{"compound": "AgIn2AsS2(110) surface", "space_group": "Cc", "method": "r2SCAN", "surface energy [J/m2]": 0.51}
{"compound": "Ag2GeTeS2(011) surface", "space_group": "Imm2", "method": "r2SCAN", "surface energy [J/m2]": 0.26}
{"compound": "BaHfSi3O9(10-11) surface", "space_group": "P-6c2", "method": "r2SCAN", "surface energy [J/m2]": 1.55}
{"compound": "Ag2HgSiTeS3(001) surface", "space_group": "Cm", "method": "r²SCAN+rVV10", "remark": "may be polar", "surface energy [J/m2]": 0.92}
{"compound": "LaYO2(O2)", "space_group": "Cm", "system": "(001) surface", "method": "r2SCAN", "surface energy [J/m2]": 0.95}
{"compound": "Bi2Ti4O11", "space_group": "C2/m", "system": "(100) surface", "method": "r2SCAN", "surface energy [J/m2]": 0.85}
{"compound": "Rb2NiO2(110) surface", "space_group": "I4/mmm", "method": "r²SCAN+U", "surface energy [J/m2]": 0.21}
{"compound": "Rb4NaNb5O15(10-5) surface", "space_group": "Pm", "method": "r2SCAN", "remark": "may be polar", "surface energy [J/m2]": 0.71}
{"compound": "BaZnSiO4(11-21) surface", "space_group": "P63", "method": "r²SCAN+rVV10", "remark": "perhaps lowered by a distortion", "surface energy [J/m2]": 1.28}
{"compound": "Zr2GeTe", "space_group": "R3m", "system": "(01-18) surface", "method": "r²SCAN+rVV10", "surface energy [J/m2]": 1.28}
{"compound": "GaTiTaO6", "space_group": "P42nm", "system": "(100) surface", "method": "r2SCAN", "surface energy [J/m2]": 1.12}
{"compound": "Sc7Si2Te2(001) surface", "space_group": "Imm2", "method": "r2SCAN", "surface energy [J/m2]": 0.99}